Simulation summary

Formula; System; Functional; Remark; Result
interstitial O in amorphous In-Ga-Zn oxide (In:Ga:Zn = 1:3:2); at a site where it rests at charge 0 as a peroxide ion, with O bonded to Zn at 2.06 Å, In at 2.16 Å, Zn at 2.17 Å, and O bonded to Zn at 1.94 Å, Zn at 1.99 Å; HISS; "a learned potential made the glass; not checked against measurements, and a related check on crystals missed; a single hole may be bound too weakly; one site in one model"; effective correlation energy U -0.41 eV
S on O's site near the interface of amorphous Al2O3 on monolayer MoS2; 3-coordinated site (all Al) in amorphous Al2O3, 1.0 Å away from interface 1; HSE06+D3(BJ); "one site in one model; includes a wider rearrangement of the stack; not converged with the cell's size; this method missed its lab check"; effective U for charge state +1 -0.40 eV